Simulation summary

bare cubic TaN(100), distorted, reacted EtCOOH (split into C3H5O2 (on Ta) and H (on Ta)), coverage 0.65 per nm²
functional: r²SCAN on r²SCAN+rVV10 geometries
remark: the thin slab distorts; the surface is metastable, as it has a lower form; other products may be lower
work function after adsorption: 3.21 eV

clean (111) surface of copper, intact adsorbed W(CO)6, adsorbed at an areal density of 1.14/nm²
functional: r²SCAN on r²SCAN+rVV10 geometries
remark: at best metastable, as a reacted form is lower
work function after adsorption: 4.77 eV

clean (0001) surface of ruthenium, adsorbed atomic O, adsorbed at an areal density of 0.99/nm²
functional: r²SCAN on r²SCAN+rVV10 geometries
work function after adsorption: 5.09 eV

Mo(110), with half a layer of O in threefold hollows (2×1), intact adsorbed MeOH, coverage 0.89 per nm²
functional: r²SCAN on r²SCAN+rVV10 geometries
work function after adsorption: 4.21 eV